Crystal & Space group & Theory & Single-crystal elastic constant C44 [GPa] & νH & Isotropic aggregate VP [km s⁻¹] & Polycrystalline shear wave velocity [km s⁻¹] & θD from the mean sound velocity [K] \\
\hline
SnKP & P63mc & PET-OMAD-S+D3(BJ) (machine-learned potential) & 22.38 & 0.271 & 3.917 & 2.197 & 242.2 \\